Computed values

| formula | symmetry | system | functional | remark | mean transverse strain [%] |
|---|---|---|---|---|---|
| GaCu₃Ni₃Ta | Pmmm | -1.6% uniaxial strain along [100] | DFT (PBEsol) | doubtful | 0.741 |